We ran r2SCAN with semicore states on an O atom (bonded to 1 In, 1 Ga and 2 Zn at 1.87 to 2.24 Å) in non-crystalline InGaZnO4 formed by cooling at 3 kelvin per picosecond (defect-free, melt-quenched sample 6) (remark: such values missed their lab check; a learned potential made the glass) and found that its ¹⁷O C_Q is -2.74 MHz.

We ran transition-state theory on r2SCAN+rVV10 on the reaction Hf-O + H2 → Hf-H + H-O of one molecule with one Hf-O bond in a-HfAl2O5 (at one 2.09 Å bond chosen for a low-lying TS, where the attacked Hf has 6 O neighbors and the leaving O has 2 Al and 1 Hf, at 99° and 111° to the bond) (remark: not checked against measurements; a learned potential made the glass; other bonds change too; includes the molecule's move from another atom, where it may react more easily; rough, as the saddle's unstable mode wasn't resolved; the attacked bond doesn't fully break; no tunnelling or back reaction) and found that its base-10 logarithm of the ZPE-inclusive rate prefactor in s⁻¹ at 25 °C is 12.0, its base-10 logarithm of the ZPE-inclusive rate prefactor in s⁻¹ at 400 °C is 12.1 and its base-10 logarithm of the ZPE-inclusive rate prefactor in s⁻¹ at 900 °C is 12.0.

We ran HSE06 (partly with r2SCAN force constants) + T-matrix and Boltzmann transport on Al substituting for C in 4H-SiC (4H host, Al at a hexagonal C site (off-site relaxed, interstitial + vacancy-like), charge +3, 2 unpaired electrons, without free-carrier scattering, 1e20 defects per cm³, averaged over all directions) (remark: the same calculation in r2SCAN missed its lab check on dopants that give free carriers; the defect's scattering is probably a little low; leaves out scattering by the defect's spin or reorientation; from a small supercell, whose images affect the defect strongly) and found that its k_L (T = 200 K) is 275 W/mK, its k_L (T = 400 K) is 122 W/mK and its k_L (T = 600 K) is 85.0 W/mK.

When the aqueous cleavage of the Si-O bond of SiF-O at a corner of the cube Si8O12, whose other corners bear H (a cluster model of SiO2) by water (associative mechanism, in pure water, 3 extra water molecules treated explicitly) is calculated with r2SCAN-D4/SMD//B3LYP-D4 (remark: this method missed its lab check), the largest free energy barrier at 25 °C measured from the reactants or any preceding minimum is 58.6 kJ/mol and the per-bond log10 TST rate (rate in s⁻¹) in water alone at T = 25 °C is 2.5.